Ca3CSe (R3c) by r²SCAN => net magnetic moment μ 0.00 μB/atom
Al9Mn4 (Fmm2, No. 42) by r²SCAN => net magnetic moment μ 0.00 μB/atom
Ge2Te (P3m1, No. 156) by r2SCAN+rVV10 (remark: the magnetic order is undecided) => net magnetic moment μ 0.01 μB/atom
CuO6Pt2Sc (P-1, No. 2) by r²SCAN (remark: the magnetic order is undecided) => net magnetic moment μ 0.10 μB/atom
DyVO4 (I41/amd) by r²SCAN (remark: 4f moments left out) => net magnetic moment μ 0.00 μB/atom
Fe6IrPd4Pt (P4/mmm) by r²SCAN (remark: the magnetic order is undecided) => net magnetic moment μ 1.80 μB/atom
YScMnNiIr (P21/c) by r²SCAN => net magnetic moment μ 0.00 μB/atom